Within PBEsol, C4Hf2MoZr (space group C2/m) is found to have a calculated energy band gap of 0.0 eV. ordered Hf0.5Ti0.5O2 (space group I41md) was studied in PBEsol, where its unit-cell parameter a equals 6.658 Å, its unit-cell parameter c equals 6.144 Å, its density ρ equals 7.082 g cm⁻³ and its average nearest-neighbor distance ⟨dNN⟩ equals 1.965 Å. When Hf0.5Ti0.5O2 (Pbcn) is measured, the density is 7.21 g/cm³. ordered MgScAl0.5Ga0.5O4 (space group Pm) (+0.8% uniaxial deformation along [100]) was studied in PET-OMat-S (machine-learned potential), where its mean atomic volume equals 11 A^3/atom. ordered Ge0.75Si0.25 (space group C2/m) (+2% uniaxial deformation along [001]) was studied in GFN1-xTB (tight binding), where its elastic strain energy equals 2.883 meV atom⁻¹ and its uniaxial stress (+ tensile, − compressive) equals 1.928 GPa. InNPSc (space group P3m1) was studied in GW (G₀W₀@PBE), where its calculated energy band gap equals 1.7 eV. Fe3GeIr6Si2 (space group P-3m1) was studied in PBEsol, where its spin polarisation in the vicinity of the Fermi level equals -47.40 % and its maximum local spin moment equals 2.885 μB. HfZrNb3CN4 (space group Imm2) was studied in PBE, where its unit-cell parameter a equals 3.180 Å, its lattice constant b equals 4.463 Å, its unit-cell parameter c equals 16.04 Å, its density ρ equals 8.995 g cm⁻³, its average nearest-neighbor distance ⟨dNN⟩ equals 2.223 Å and its shortest C nearest-neighbour distance equals 2.232 Å. β-tin was studied in r2SCAN, where its mean density of states in a window of roughly ±0.2 eV centred on EF equals 0.464 states/eV per atom and its average Fermi velocity equals 13.02 10⁵ m/s.